According to HSE06, the (01-12) surface of rhombohedral ZrBa4O6 [R-3c] (half a plane of Ba termination above O, from the bulk band edges) has an E_vac − E_CBM of -0.9 eV.
At the HSE06 level, the (001) surface of monoclinic CsTaP2O8 [C2/m] (half a plane of Cs termination above O, from the bulk band edges) shows an E_vac − E_CBM of 1.6 eV.
At the r2SCAN+rVV10 level, the (001) surface of monoclinic Ga2Cu2Te3Se [C2] (Te termination above Ga, from the bulk band edges) shows an E_vac − E_CBM of 4.2 eV.
At the HSE06 level, the (001) surface of BiTa3O9 [P21/m] (ending in 2 O over Bi, from the bulk band edges) shows an E_vac − E_CBM of 3.2 eV.
According to r2SCAN, the (100) surface of monoclinic Mo2YCsO8 [P2/c] (half a plane of Cs termination above O, from the bulk band edges) has an E_vac − E_CBM of 1.3 eV.
According to HSE06, the (11-20) surface of rhombohedral CrLaO3 (2 O termination above O, from the bulk band edges) has an E_vac − E_CBM of 1.9 eV.
According to r2SCAN, the (01-11) surface of trigonal Nb2ZnSr3O9 [P-3m1] (Sr2O2 (out of Sr3O3) termination above ZnNb2O6, from the bulk band edges) has an E_vac − E_CBM of 1.0 eV.
According to HSE06, the (10-1) surface of H-LaBO3 [P21/m] (ending in 2 O over B, from the bulk band edges) has an E_vac − E_CBM of 0.7 eV.
According to HSE06, the (010) surface of orthorhombic Li2GeO3 [Cmc2_1] (O termination above 2 Li, from the bulk band edges) has an E_vac − E_CBM of 2.2 eV.
At the HSE06 level, the (001) surface of tetragonal GaInCu2Te4 [I-42m] (half a plane of Cu termination above 2 Te, from the bulk band edges) shows an E_vac − E_CBM of 4.1 eV.
According to HSE06, the (110) surface of cubic Hg3MgTe4 [P-43m] (MgHgTe2 termination above Hg2Te2, from the bulk band edges) has an E_vac − E_CBM of 4.7 eV.
According to HSE06, the (100) surface of tetragonal Mg4TeSe2S [P-4m2] (Mg2TeS termination above Mg2Se2, from the bulk band edges) has an E_vac − E_CBM of 3.3 eV.
At the HSE06 level, the (310) surface of cubic BeZn3S4 [P-43m] (Zn (out of Zn2S2) termination above S, Zn2S (out of Zn2S2), S, Be (out of ZnBe) and S, from the bulk band edges) shows an E_vac − E_CBM of 2.1 eV.
According to HSE06, the (001) surface of orthorhombic SnCd2As4 [Pnma] (2 As termination above 2 Cd, from the bulk band edges) has an E_vac − E_CBM of 4.1 eV.
At the HSE06 level, the (311) surface of ZrAuIn [F-43m] (ending in half a plane of Au over In, from the bulk band edges) shows an E_vac − E_CBM of 3.9 eV.
At the HSE06 level, the (11-1) surface of Rb8ZrMo6O24 [C2/m] (ending in half a plane of O over O, from the bulk band edges) shows an E_vac − E_CBM of 1.5 eV.